Computed values

Formula & Case & Method & Eckart tunneling correction factor for the highest transition state at 100 °C & Eckart tunneling correction factor for the highest transition state at 200 °C & Eckart tunneling correction factor for the highest transition state at 300 °C & Eckart tunneling correction factor for the highest transition state at 400 °C \\
\hline
gas-phase reaction Ru(C2H5)Cp(CO)2 + cyclo[OSiH2OSiH2OSiH2OSiH2] → Ru(OSiH2OSiH2OSiH2OSiH2CH2CH3)Cp(CO)2 & second reactant: a molecular model of a siloxane ring of four Si; surface modeled: silica & ωB97M-V//ωB97X-D3(BJ) & 1 & 1 & 1 & 1 \\
gas-phase protolysis TiCpCl3 + HCOOH → Ti(HCOO)CpCl2 + HCl & - & ωB97M-V//ωB97X-D3(BJ) & 1 & 1 & 1 & 1 \\
gas-phase abstraction Ru(PhEt)(chd) + OH → Ru(cyclo[C(CH2CH2)CHCHCHCHCH])(chd) + H2O & PhEt: ethylbenzene, chd: 1,3-cyclohexadiene & ωB97M-V//ωB97X-D3(BJ) & 1 & 1 & 1 & 1 \\
gas-phase reaction of Rh(CH$_{2}$CHCH$_{2}$)$_{3}$ with (CH$_{3}$)$_{3}$CNH$_{2}$ to form Rh((CH$_{3}$)$_{3}$CNH)(CH$_{2}$CHCH$_{2}$)$_{2}$ by proton transfer and CH$_{3}$CHCH$_{2}$ elimination & - & ωB97M-V//ωB97X-D3(BJ) & 1.8 & 1.5 & 1.3 & 1.2 \\
vapor-phase conversion of Ir(acac)(CO)$_{2}$ into IrH(SiH$_{3}$)(acac)(CO)$_{2}$ by oxidative addition of SiH$_{4}$ & acac: acetylacetonate & ωB97M-V//ωB97X-D3(BJ) & 1 & 1 & 1 & 1 \\